Computed values

r²SCAN run on TlInCd2F4Cl2 (I4mm), 4 GPa finished: volume = 19.6 A^3/atom
LDA run on CaAl2Te4 (I422) finished: volume = 29.2 A^3/atom
SCAN run on Y2Ga (I4/mmm) finished: volume = 26.3 A^3/atom
LDA run on MgAl2GeN4 (I-42m) finished: volume = 10.8 A^3/atom